DFT results

Within r2SCAN on HSE06 geometries, the complex formed by a N vacancy and substitutional Ga on the Al site in wurtzite AlN (charge 0, spin 1/2, about C1 symmetry, nucleus: N with 3 Al at 1.86 to 1.87 Å and 1 Ga at 1.99 Å, 1.99 Å from the atom with the most spin) (remark: in a test radical the isotropic part was over 25% off the all-electron value) is found to have an isotropic ¹⁴N hyperfine coupling a of 27.1 MHz and an axial ¹⁴N hyperfine coupling b (A∥ = a + 2b) of 3.27 MHz.